With r²SCAN+rVV10, we obtain for an In atom (bonded to 3 C, and to N of the surface) of intact adsorbed InMe3 on β-Si₃N₄(10-10) (4.5 NH₂/nm², 4.5 NH/nm²) (coverage 0.76 per nm²) a length of the shortest indium–carbon bond of 2.19 Å, a largest bond length d(In–C) of 2.21 Å, an indium–nitrogen bond distance to the surface of 2.35 Å and a height relative to the topmost heavy atom of the surface before adsorption of 1.4 Å.